* GaBNP (space group P3m1), (0001) biaxial strain, ε = -3%: CHGNet 0.3.0 (machine-learned potential) E(ε) − E(0) 10.63 meV/atom, mean in-plane stress (negative in compression) -4.124 GPa
* SrGaGeH (space group P3m1), +1.5% biaxial (0001) strain at constant perpendicular cell length: PBEsol E(ε) − E(0) 4.021 meV/atom, mean in-plane stress (negative in compression) 2.380 GPa
* hexagonal LiO (space group P63/mmc), -1.5% biaxial strain in the (11-20) plane: AM05 E(ε) − E(0) 2.112 meV/atom, mean in-plane stress (negative in compression) -2.664 GPa
* diamond-cubic Ge (space group Fd-3m), (001) biaxial strain, ε = -0.75%: LAK E(ε) − E(0) 1.105 meV/atom, mean in-plane stress (negative in compression) -0.997 GPa